When Ag on Si's site in 3C-SiC (F-43m) (neutral, 3 unpaired electrons) is calculated with HSE06 (partly with r²SCAN force constants) + T-matrix and Boltzmann transport (remark: the same calculation in r2SCAN missed its lab check; leaves out scattering by the defect's spin or reorientation; may not be converged in the phonon mesh; from a small supercell, whose images affect the defect strongly), the number density of defects degrading the 300 K lattice thermal conductivity by 10% is 2.2e+18 per cm³ and the number density of defects degrading the 300 K lattice thermal conductivity by 50% is 5.1e+19 per cm³.